DFT results

Rb2LiDyBr6 (space group Fm-3m) | r²SCAN+rVV10 (remark: 4f levels left out) | gap slope with pressure: -39.6 meV/GPa | calculated gap slope with log volume: 0.90 eV | calculated least direct gap slope with log volume: 0.90 eV | hydrostatic bulk modulus: 22.8 GPa
barium gallium silicide BaGaSi (space group P63/mmc) | DFT (r2SCAN) | mean Bader charge (Ba): 1.17 e | mean Bader charge (Ga): -0.37 e | mean Bader charge (Si): -0.80 e
intermetallic LaMg5Ru2 (space group P42/ncm) | DFT (r2SCAN) | nearest neighbours (La–Ru): 2.47 Å | nearest neighbours (Mg–Ru): 2.67 Å
MgHfPdAu (space group F-43m) | DFT (r2SCAN) | mean Bader basin volume (Mg): 5.6 Å³ | mean Bader basin volume (Hf): 13.8 Å³ | mean Bader basin volume (Pd): 23.9 Å³ | mean Bader basin volume (Au): 27.3 Å³